Calculated properties

bare Cu2O(111), surface Cu atom (bonded to O, and to O of the adsorbate; 0.6 Å below the adsorbate-free surface's top heavy atom) beside reacted CF3COOH (split into C2F3O2 (on Cu) and H (on O)), coverage 0.81 per nm² by r2SCAN ΔSCF on r2SCAN+rVV10 geometries (remark: its lab check passed, but had no case like this; another termination may be more stable; the surface is metastable, as it has a lower form; includes a rearrangement of the slab; other products may be lower; less sure for a transition metal in a compound) -> Cu 2p3/2 core-level shift with respect to the substrate line 0.19 eV, Cu 2p3/2 CLS in the initial-state approximation, relative to the substrate peak -0.13 eV, final-state term of ΔE_B(Cu 2p3/2) relative to the substrate peak 0.32 eV
CH3CH2OH* → CH3CHOH* + H* on Ru(0001) precovered with 2.9 PF3/nm², in-plane cell area 1.02 nm² by harmonic transition-state theory on r2SCAN+rVV10//rev-vdW-DF2 (remark: the same calculation in rev-vdW-DF2 missed its lab check on clean surfaces' barriers) -> log10 k_f(200 °C) in s⁻¹ 6.2, log10 k_f(300 °C) in s⁻¹ 7.3, log10 k_f(400 °C) in s⁻¹ 8.1, log10 k_b (s⁻¹ per site, unit coverages) at 300 °C 5.6
α-cristobalite SiO2(101) with 4.9 NH2 per nm², etch step (*O)2Si(OH)2 + H2O(g) → (*O)Si(OH)3 + *OH (H2O breaking the Si-O back bond, with a neighbouring group of the surface as the proton's relay; once the site has reacted with 1 H2O), simulation cell of 1.63 nm² by HSE06-D3(BJ)//r2SCAN+rVV10 (remark: the surface is metastable, as it has a lower form) -> computed HOMO–LUMO gap of the thin slab before the step, including surface states 6.26 eV, slab valence band maximum (VBM) including surface states, relative to vacuum, before reaction -7.06 eV, E_LUMO (slab, before reaction, vs. vacuum) -0.81 eV, computed HOMO–LUMO gap of the thin slab with the reaction products adsorbed, including surface states 6.29 eV
w-aluminum nitride, vacancy–Ge complex (V_N–Ge_Al), charge -2, atom: Al with 3 N at 1.88 to 1.91 Å and 1 Ge at 2.36 Å, 2.4 Å from the defect by r2SCAN ΔSCF (remark: such values missed their lab check, which had only other elements) -> Al 2p binding energy shift with respect to the pristine bulk -1.61 eV, initial-state component of the aluminum 2p XPS chemical shift, referenced to the defect-free host -1.14 eV, final-state contribution to the Al 2p core-level shift relative to the perfect crystal -0.47 eV